Computed values

compound, space group, case, functional, remark, result
GeBi2Te4, R-3m, "free-standing 2D crystal, 1 layer", SCAN, -, E_vac − E_VBM 5.29 eV
Al4PAs2Sb, Pmm2, "neutral P-on-Al antisite (next to 2 As, 1 P and 1 Sb), 32-atom cell", HSE06@PBE, -, calculated largest energy gap near the Fermi level 0.512 eV; calculated HOMO-LUMO energy gap ΔEHL 0.512 eV
fluorite-type SrCl2, Fm-3m, "Lu substituting for Sr, 1 in 16", r2SCAN, -, largest atomic spin magnetic moment 0.416 μ_B
(11-20) Nb2SC MAX phase surface, -, 8.2 Å film, PBEsol, -, average distance from each atom to its closest neighbor 2.234 Å; distance between the top and bottom atomic planes of the slab 6.990 Å; minimum distance between any two atoms 2.104 Å
NbMoS4, Pmn21, -, PET-MAD-S 1.6 (machine-learned potential), -, atomic volume 18.8 Å3/atom
HfNiSi2, Pmn21, "Al_Ni, 25% Al", PBEsol, -, density of states N(E) averaged over approximately EF ± 0.4 eV 0.432 states/eV per atom
InGaAsSb, R3m, "Sn_As, under +1.5% of biaxial strain in the (0001) plane (on the ordered crystal's own axes), 1 in 7", LDA, -, substitution energy E_sub 0.33 eV
GaAlB2N4, Cm, -, PBEsol, -, calculated minimum vertical band gap 3.904 eV
half-Heusler TiPtGe, F-43m, "(110) surface, 6.2 Å film", LDA, -, average distance from each atom to its closest neighbor 2.488 Å; distance between the top and bottom atomic planes of the slab 4.242 Å; minimum distance between any two atoms 2.447 Å
BiSbSe2Te, R-3m, -, PBE+D3(BJ), -, enthalpy of formation -0.25 eV/atom
lithium aluminum diselenide, R-3m, "V_Al[0], 28-atom cell, from the pure elements", LDA, -, formation enthalpy 4.58 eV
NbMoIr2Si2, Pmc21, -, SevenNet-l3i5 (machine-learned potential), -, incompressibility 221 GPa
W2MoS5Te, Cm, "free-standing 2D crystal, 2 layers", PBE+D3(BJ), doubtful, E_vac − E_VBM 5.65 eV
(100) Al3As2Bi surface, I-4m2, 6.2 Å film, PBE, doubtful: it includes the strain energy of another functional's geometry, surface energy γ 0.56 J/m²
Al3PSb2, Imm2, -, PET-OMAD-S+D3(BJ) (machine-learned potential), -, atomic volume 25.1 Å3/atom
FeSi-type chromium monosilicide, -, "V_Cr[0], 32-atom cell, Cr-rich", PBEsol, -, formation enthalpy 1.74 eV
(001) CaBi2 surface, Cmcm, 11.3 Å film, PBEsol, -, density of states N(E) averaged over approximately EF ± 0.2 eV 0.620 states/eV per atom
YCu, -, "(110) slab, about 7 Å thick, with Zr for the outermost Y", PBE, -, density of states N(E) averaged over approximately EF ± 0.2 eV 1.263 states/eV per atom; degree of spin polarisation around EF 21.60 %; largest atomic spin magnetic moment 0.303 μ_B
Mo7CrN8, Cm, "F_N (site 5 of 6), 1 in 16", r2SCAN, doubtful: it includes the strain energy of another functional's geometry, substitution energy E_sub -0.72 eV
Cd3Se2Te, P21, -, HSE06@PBE, -, calculated largest energy gap near the Fermi level 1.008 eV; calculated HOMO-LUMO energy gap ΔEHL 1.008 eV
K4TaNb3S12, R3m, -, PBEsol, -, enthalpy of formation -1.01 eV/atom
HfTaTe4, P2/m, "sheet, 1 layer", r2SCAN+rVV10, -, enthalpy of formation -0.56 eV/atom
(100) Ga2AlP3 surface, Imm2, 11.7 Å film, PBE+D3, -, E_vac − E_VBM 5.46 eV
rock-salt TiN, Fm-3m, "O substituting for N, 12.5% O", PBE, -, unit-cell edge length a 4.257 Å; average distance from the impurity site to the 6 nearest atoms 2.217 Å; per-atom volume change ΔV/V0 0.686 %